Simulation summary

the reaction CH3NH* → CH3* + NH* on Ru(10-15) was studied in RPBE//rev-vdW-DF2, where its activation barrier relative to the adsorbed reactant equals 1.65 eV.